Crystal; Symmetry; System; Method; Remark; Result
GeIBr2; C2/m; -; r2SCAN+D3(BJ); -; average volume per atom 38.1 Å³ per atom
quaternary Heusler CoFeGaMn; -; +0.75% equibiaxial strain in (001); MACE-MPA-0 (machine-learned potential); -; "ΔE vs. the undeformed cell 0.684 meV/atom; average of the two in-plane principal stresses (tension taken as positive) 1.239 GPa"
tetragonal FeO6PbSr2; I4/m, no. 87; -; r2SCAN; not the ground state; E_f -2.07 eV/atom
rhombohedral CdMgSSe; R3m, no. 160; -; PBEsol; -; CBM effective mass 0.15 m0